We ran DFT (PBEsol) on Pb2CdPd2Rh (Cmmm) and found that its electron-phonon resistivity at 300 K is 9.2 μΩ-cm.
We ran r²SCAN+rVV10 on CdLuCsTe3 (Cmcm) and found that its electron density-of-states effective mass is 0.79 m_0, its minimum directional electron effective mass is 0.19 m_0, its largest principal value of the conduction-band effective mass tensor is 4.01 m_0, its vertical energy gap from the conduction band edge to the next band up is 0.45 eV, its hole density-of-states effective mass is 0.72 m_0 and its effective hole mass mh* along the direction of smallest mass is 0.21 m_0.